First-principles data

At the RPBE ΔSCF on r2SCAN+rVV10 geometries level, a surface Ru atom (bonded to O and 9 Ru, and to Cl of the adsorbate; 1.1 Å below the adsorbate-free surface's top heavy atom; one of 2 alike) beside intact adsorbed WOCl4 on Ru(0001)-(2×2) with 0.25 ML of O in hcp sites (coverage 0.99 × 10¹⁴ cm⁻²) (remark: its lab check passed, but had no case like this; at best metastable, as a reacted form is lower) shows a BE(Ru 3d5/2) relative to the Fermi edge with single-line experimental calibration of 280.13 eV and a ΔE$_B$(Ru 3d5/2) relative to the substrate line of 0.13 eV.